DFT results

We ran hybrid DFT (HSE06) on Al on Si's site next to Pt on Si's site in diamond cubic Si (Fd-3m) (charge 0, spin 1/2, about C1 symmetry, nucleus: Pt with 3 Si at 2.34 to 2.35 Å and 1 Al at 2.44 Å, part of the defect, 2.35 Å from the atom with the most spin) and found that its net spin on the atom (in its Voronoi cell) is 0.191 electrons, its net s spin on the atom (in its PAW sphere) is -0.002 electrons, its net p spin on the atom (in its PAW sphere) is 0.027 electrons and its net d spin on the atom (in its PAW sphere) is 0.048 electrons.
When the N_i–N_i center in monoclinic HfO2 (charge +1, spin 1/2, about C1 symmetry, nucleus: Hf with 7 O at 2.04 to 2.52 Å and 2 N at 2.12 to 2.64 Å, 2.12 Å from the atom with the most spin) is calculated with hybrid DFT (HSE06) (remark: this charge is never the stable one), the net spin on the atom (in its Voronoi cell) is 0.013 electrons, the net s spin on the atom (in its PAW sphere) is 0.001 electrons, the net p spin on the atom (in its PAW sphere) is 0.002 electrons and the net d spin on the atom (in its PAW sphere) is 0.012 electrons.
When the point defect Co_Si in 4H-SiC (4H polytype, charge 0, spin 1/2, on the hexagonal site of Si, about Cs symmetry, nucleus: Si with 4 C at 1.88 to 1.89 Å, 3.12 Å from the atom with the most spin, mean of 3 alike) is calculated with hybrid DFT (HSE06) (remark: may be spin-contaminated), the net spin on the atom (in its Voronoi cell) is 0.013 electrons, the net s spin on the atom (in its PAW sphere) is 0.003 electrons and the net p spin on the atom (in its PAW sphere) is 0.006 electrons.